Simulation summary

According to DD-r2SCAN, a hydrogen–carbon defect pair (H_i–C_O) in monoclinic Ga2O3 (O site surrounded by 3 Ga atoms averaging 1.91 Å away, m_tot(q = +2) = 1 μB, m_tot(q = +1) = 0 μB, q = +1 not in its ground-state configuration) (remark: it has rearranged away from the named sites; one charge is never the lowest (negative U); such barriers missed their lab check, and real ones can be far lower) has an Eb,n (classical, CC diagram, q = +2 before capture) of 0.09 eV and a Marcus electron-capture barrier, q = +2 of 0.11 eV.
At the DD-r2SCAN level, an aluminum-on-silicon substitution (Al_Si) in 3C-SiC (M_tot = 1 μ_B at q = 0, M_tot = 0 μ_B at q = -1) (remark: such barriers missed their lab check, and real ones can be far lower) shows an Eb,n (classical, CC diagram, q = 0 before capture) of 1.49 eV.
At the HSE06 hybrid DFT level, a fluorine–hafnium defect pair (F_i–Hf_In) in InGaZnO4 [P2/m] (with an ordered cation distribution, In sublattice site surrounded by 6 O at 2.19 Å on average, net spin moment 0 μB when the charge is +2 and 1 μB when it is +1) (remark: the same atoms are lower as another defect; such barriers missed their lab check, and real ones can be far lower) shows a hole capture barrier Eb (classical, CCD, initial charge state q = +1) of 0.68 eV.
According to HISS, C on O's site in HfO2 [Pca21] (on the O site with 4 Hf neighbours at a mean 2.18 Å, net spin 1 μB at charge +5 and 0 μB at charge +4) (remark: it has rearranged away from the named sites; one charge is never the lowest (negative U); an unsure charge correction; a lower structure may be missing; such barriers missed their lab check, and real ones can be far lower) has an Eb,n (classical, CC diagram, q = +5 before capture) of 1.87 eV, a Marcus electron-capture barrier, q = +5 of 1.33 eV, a hole capture barrier Eb (classical, CCD, initial charge state q = +4) of 0.04 eV and an activation barrier for capture of a hole at charge +4, Marcus model of 0.02 eV.
According to DD-r2SCAN, vanadium (V, which isn't a vacancy) on Ti's site in rutile TiO2 [P42/mnm] (net spin 1 μB at charge 0 and 2 μB at charge -1) (remark: depends on the cell's size; from an extrapolated curve; such barriers missed their lab check, and real ones can be far lower) has an Eb,n (classical, CC diagram, q = 0 before capture) of 0.01 eV.
According to r2SCAN meta-GGA, Mo on Al's site in alpha-Al2O3 [R-3c] (net spin 0 μB at charge +3 and 1 μB at charge +2) (remark: such barriers missed their lab check, and real ones can be far lower) has a hole capture barrier Eb (classical, CCD, initial charge state q = +2) of 0.01 eV and an activation barrier for capture of a hole at charge +2, Marcus model of 0.01 eV.
According to HISS, a vacancy–oxygen defect pair (V_As–O_As) in GaAs (overall spin moment 1 μB when the defect charge is -1, 0 μB when it is -2, metastable arrangement when it is -1) (remark: one charge is never the lowest (negative U); the same atoms are lower as another defect; one vibration describes it poorly; such barriers missed their lab check, and real ones can be far lower) has an Eb,n (classical, CC diagram, q = -1 before capture) of 0.06 eV and a Marcus electron-capture barrier, q = -1 of 0.01 eV.
According to HSE06 hybrid DFT, a vacancy–carbon defect pair (V_O–C_Si) in α-quartz SiO2 [P3221] (overall spin moment 0 μB when the defect charge is 0, 1 μB when it is -1, metastable arrangement when it is -1) (remark: from an extrapolated curve; such barriers missed their lab check, and real ones can be far lower) has an Eb,n (classical, CC diagram, q = 0 before capture) of 0.31 eV and a Marcus electron-capture barrier, q = 0 of 0.28 eV.
According to HISS, a zinc-on-yttrium substitution (Zn_Y) in cubic Y2O3 (Y site surrounded by 6 O atoms averaging 2.28 Å away, m_tot(q = +2) = 3 μB, m_tot(q = +1) = 2 μB, q = +1 not in its ground-state configuration) (remark: the same atoms are lower as another defect; the spin is unsure; the host also self-traps holes; such barriers missed their lab check, and real ones can be far lower) has a hole capture barrier Eb (classical, CCD, initial charge state q = +1) of 0.02 eV and an activation barrier for capture of a hole at charge +1, Marcus model of 0.02 eV.
According to HSE06 hybrid DFT, an oxygen–aluminum defect pair (O_i–Al_Si) in Si (M_tot = 0 μ_B at q = +1, M_tot = 1 μ_B at q = 0) (remark: one charge is never the lowest (negative U); one vibration describes it poorly; such barriers missed their lab check, and real ones can be far lower) has a hole capture barrier Eb (classical, CCD, initial charge state q = 0) of 0.27 eV.
According to r2SCAN meta-GGA, a sodium-on-aluminum substitution (Na_Al) in AlN (M_tot = 3 μ_B at q = +1, M_tot = 2 μ_B at q = 0) (remark: the spin is unsure; from an extrapolated curve; such barriers missed their lab check, and real ones can be far lower) has a hole capture barrier Eb (classical, CCD, initial charge state q = 0) of 0.00 eV.
At the r2SCAN meta-GGA level, a cobalt-on-hafnium substitution (Co_Hf) in zircon-type HfSiO4 (M_tot = 6 μ_B at q = +1, M_tot = 5 μ_B at q = 0) (remark: the same atoms are lower as another defect; the spin is unsure; one charge would lose its carrier to a band; depends on the cell's size; such barriers missed their lab check, and real ones can be far lower) shows a hole capture barrier Eb (classical, CCD, initial charge state q = 0) of 0.17 eV.
At the HSE06 hybrid DFT level, a vacancy–sulfur defect pair (V_Ga–S_N) in GaN (M_tot = 1 μ_B at q = -1, M_tot = 0 μ_B at q = -2) (remark: from an extrapolated curve; such barriers missed their lab check, and real ones can be far lower) shows a hole capture barrier Eb (classical, CCD, initial charge state q = -2) of 1.03 eV.
At the HSE06 hybrid DFT level, a silver-on-zirconium substitution (Ag_Zr) in baddeleyite (ZrO2) (overall spin moment 1 μB when the defect charge is +2, 0 μB when it is +1, metastable arrangement when it is +1) (remark: the same atoms are lower as another defect; the host also self-traps holes; such barriers missed their lab check, and real ones can be far lower) shows a hole capture barrier Eb (classical, CCD, initial charge state q = +1) of 0.12 eV.
According to HISS, a vacancy of O next to a vacancy of O in HfZrO4 [Pc] (on the O site with 2 Hf + 2 Zr neighbours at a mean 2.19 Å and the O site with 2 Hf + 2 Zr neighbours at a mean 2.19 Å, net spin 1 μB at charge -1 and 0 μB at charge -2, in a metastable form at charge -2) (remark: one charge is never the lowest (negative U); such barriers missed their lab check, and real ones can be far lower) has an Eb,n (classical, CC diagram, q = -1 before capture) of 0.00 eV and a Marcus electron-capture barrier, q = -1 of 0.00 eV.
According to r2SCAN meta-GGA, a hydrogen–vacancy defect pair (H_i–V_Ge) in zincblende Si0.5Ge0.5 (ordered compound, not a random alloy, M_tot(q = 0) = 1 μB, M_tot(q = -1) = 0 μB) (remark: the same atoms are lower as another defect; the spin is unsure; a lower electronic state was found; the carrier changes its orbital on the way; from an extrapolated curve; such barriers missed their lab check, and real ones can be far lower) has an Eb,n (classical, CC diagram, q = 0 before capture) of 0.03 eV, a Marcus electron-capture barrier, q = 0 of 0.04 eV, a hole capture barrier Eb (classical, CCD, initial charge state q = -1) of 0.00 eV and an activation barrier for capture of a hole at charge -1, Marcus model of 0.00 eV.
According to HSE06 hybrid DFT, a vacancy–silver defect pair (V_O–Ag_Zn) in ZnO (M_tot = 0 μ_B at q = +1, M_tot = 1 μ_B at q = 0) (remark: one charge is never the lowest (negative U); such barriers missed their lab check, and real ones can be far lower) has a hole capture barrier Eb (classical, CCD, initial charge state q = 0) of 0.20 eV.
At the r2SCAN meta-GGA level, Mg on In's site next to a vacancy of In in bixbyite In2O3 [Ia-3] (on the In site with 6 O neighbours at a mean 2.18 Å and the In site with 6 O neighbours at a mean 2.19 Å, net spin 4 μB at charge +2 and 3 μB at charge +1) (remark: the same atoms are lower as another defect; one charge would lose its carrier to a band; the host also self-traps holes; such barriers missed their lab check, and real ones can be far lower) shows a hole capture barrier Eb (classical, CCD, initial charge state q = +1) of 0.21 eV.
At the HSE06 hybrid DFT level, Cr on Sn's site in rutile SnO2 [P42/mnm] (net spin 1 μB at charge +1 and 2 μB at charge 0) (remark: the spin is unsure; such barriers missed their lab check, and real ones can be far lower) shows an Eb,n (classical, CC diagram, q = +1 before capture) of 0.65 eV, a Marcus electron-capture barrier, q = +1 of 0.91 eV, a hole capture barrier Eb (classical, CCD, initial charge state q = 0) of 0.04 eV and an activation barrier for capture of a hole at charge 0, Marcus model of 0.04 eV.